compound; space group; case; lab value; theory; remark; result
BaSn(BO3)2; R-3; -; -; DFT (r2SCAN); -; heat of formation -2.61 eV/atom
BaY2O4 (barium yttrium oxide); Pnma, No. 62; -; -; DFT (r2SCAN); -; "ε_STH − ε_VBM 1.60 eV; energy gain upon hole self-trapping 0.463 eV"
LiGaCl4 (lithium tetrachlorogallate); P21/c, No. 14; -; -; DD-r2SCANH with spin-orbit coupling; -; computed band gap 8.15 eV
Bi2Hf6Ni; P-62m, No. 189; -; -; DFT (r2SCAN); -; bulk modulus B0 121 GPa
Zr4Rh2N; Fd-3m; -; -; DFT (r2SCAN); -; heat of formation -1.11 eV/atom
Cs2O2Pb; P-1, No. 2; Cu_Pb center; -; the study of a defect (r2SCAN+rVV10, against HSE06's band edges); -; mid-gap defect formation energy in the most favourable chemical-potential limit 0.61 eV
AcAu4Mg6; P-6m2, No. 187; neutral V_Mg center; -; DFT (r2SCAN); -; change in total supercell magnetisation on introducing a vacancy 0.00 Bohr magnetons
CuPPtS2; Cmc21, No. 36; neutral V_Cu center; -; DFT (r2SCAN); -; change in total supercell magnetisation on introducing a vacancy 0.00 Bohr magnetons
HfGe2O6; C2/c; -; -; hybrid DFT (HSE06); -; heat of formation -2.33 eV/atom
AgSb3Sn2; Cc, No. 9; -; -; r2SCAN+rVV10; -; "shear elastic modulus 18 GPa; E 47 GPa"
Ga2Te3 (gallium(III) telluride); Cc, No. 9; Ni_Ga center; -; r2SCAN+rVV10, against HSE06's band edges; -; "acceptor ionization energy ΔEA from the valence band edge 0.29 eV; deepest defect transition level, from the nearer of the VBM and CBM 0.30 eV; defect luminescence band maximum 0.90 eV; classical energy barrier to non-radiative capture at the defect 1.31 eV"
As2SiTe4; R-3m, No. 166; -; -; hybrid DFT (HSE06); -; "computed direct band gap 0.21 eV; computed Eg (with SOC) 0.18 eV"
In4Se8Sn; R3m, No. 160; (12-32) slab; -; DFT (r2SCAN); -; surface energy γ 0.27 J/m2
double perovskite Ba2CaO6Te; -; -; density 6.04 g/cm³ (perovskite-type, X-ray density); hybrid DFT (HSE06); -; "computed direct band gap 5.35 eV; theoretical density 6.03 g cm⁻³; energy relative to the most stable decomposition products -76 meV atom⁻¹"
Ga2W3; P4/mbm, No. 127; (211) slab; -; DFT (r2SCAN); -; surface energy γ 1.59 J/m2
BaGe2Ru2; I4/mmm, No. 139; -; -; DFT (r2SCAN); -; bulk modulus B0 65 GPa
RuTe2 (ruthenium ditelluride); Pa-3, No. 205; -; density 9.066 g/cm³ (pyrite); DFT (r2SCAN); -; "theoretical density 8.87 g cm⁻³; energy relative to the most stable decomposition products 12 meV atom⁻¹; E_coh 4.00 eV/atom"
Cu23SnO24; P-1; -; -; r2SCAN+U; -; "maximum local magnetic moment 0.64 Bohr magnetons; saturation magnetization 0.00 T; energy advantage of parallel spin alignment over the best alternative arrangement -41 meV per magnetic atom"
NaErP2S6; P-1; -; -; r2SCAN+rVV10; -; heat of formation -1.09 eV/atom
SeTa2Te2; C2/m, No. 12; -; -; hybrid DFT (HSE06); -; computed band gap 0.00 eV
O3TaZn; P-1, No. 2; -; -; DFT (r2SCAN); no self-trapped carrier was found; EST (electron) 0.00 eV
Hf4N21Y16; P-4, No. 81; spin-paired calculation; -; DFT (r2SCAN); -; cell volume per atom 14.1 Å³/atom
CuRbTe3; P-1, No. 2; -; -; DFT (r2SCAN); -; bulk modulus B0 20 GPa
Ag2HgS3SeSn; Cm, No. 8; (11-1) slab; -; DFT (r2SCAN); -; surface energy γ 0.32 J/m2
Nb2PdTa2; I4/mmm, No. 139; (107) slab; -; DFT (r2SCAN); -; WF 4.22 eV
Fe2W; P63/mmc, No. 194; -; -; DFT (r2SCAN); -; "shear elastic modulus 120 GPa; E 307 GPa"
Bi2Al4O9; Pbam; -; -; HSE06 with spin-orbit coupling where it matters, at 300 K; -; HSE06 electron DOS mass 0.69 m0
GaGeInY2; Pmc21, No. 26; (102) slab; -; DFT (r2SCAN); -; surface energy γ 1.11 J/m2
ErPRh; Pnma, No. 62; -; -; DFT (r2SCAN); 4f moments left out; magnetization M 0.00 Bohr magnetons per atom
PrZn8Ti7F48; R-3; -; -; DFT (r2SCAN); -; "theoretical density 3.74 g cm⁻³; energy relative to the most stable decomposition products 37 meV atom⁻¹; DOS(EF) 0.23 per eV per atom"
Al2GeMgN4; I-42m, No. 121; -; -; r2SCAN+U, scaled to measurement; -; Mn²⁺ emission energy (r2SCAN+U) 2.27 eV
AlCu2Zn; Pmm2, No. 25; (110) slab; -; DFT (r2SCAN); -; surface energy γ 0.96 J/m2